decomposition of Ti(C6H6)2* to Ti(C6H6)* + C6H6* on C54-structured TiSi2(111) with Si termination and a precoverage of 8.8 Cl/nm², slab area 1.82 × 10⁻¹⁴ cm² per cell
functional: r2SCAN+rVV10//rev-vdW-DF2
remark: the same calculation in rev-vdW-DF2 missed its lab check on clean surfaces' barriers; the layer has a lower arrangement that the search missed; the barrier may be far too high, as the path may not begin at the reactant's lowest pose; the surface itself rearranges; the layer rearranges into a higher form than its reference, and a lower one may exist; may include a further rebuilding of the surface; DFT didn't follow the whole path; it binds differently on the clean surface; the clean surface's value is doubtful
ΔE_TS relative to the clean surface (gas-phase reference for both): -0.65 eV

the reaction Ru(CH2CHCHCH2)(PhEt)* + O* → Ru(cyclo[C(CH2CH2)CHCHCHCHCH])(CH2CHCHCH2)* + OH* on Ru(10-15) precovered with 5.9 O per nm², 1.69 nm² cell, PhEt: ethylbenzene
functional: optB88-vdW//rev-vdW-DF2
remark: the same calculation in rev-vdW-DF2 missed its lab check on clean surfaces' barriers; the layer rearranges into a higher form than its reference, and a lower one may exist; the search may have missed a lower arrangement of the layer; the clean surface's cell may differ in width; the clean surface's value is doubtful; further bonds break past the saddle
ΔE_TS relative to the clean surface (gas-phase reference for both): 1.93 eV

the reaction Ir(C2H4)2(acac)* → Ir(CH3C(O)CC(CH3)O)(C2H4)2* + H* on Ir(211) precovered with 6.6 CH3 per nm², 1.82 nm² cell, acac: acetylacetonate
functional: RPBE//rev-vdW-DF2
remark: the barrier may be far too high, as the path may not begin at the reactant's lowest pose; DFT didn't follow the whole path; it binds differently on the clean surface
ΔE_TS relative to the clean surface (gas-phase reference for both): 4.45 eV

the reaction RhCp(CO)2* + O* → RhCp(CO)* + CO2* on Rh(211) precovered with 7.9 O per nm², 1.78 nm² cell
functional: r2SCAN+rVV10//rev-vdW-DF2
remark: the same calculation in rev-vdW-DF2 missed its lab check on clean surfaces' barriers; the layer rearranges into a higher form than its reference, and a lower one may exist; the clean surface's value is doubtful; the barrier may be too low, as DFT didn't follow the whole path; the clean surface was searched harder than the layer; the slab's lower magnetic state isn't used; the clean surface's cell may differ in width
ΔE_TS relative to the clean surface (gas-phase reference for both): 3.62 eV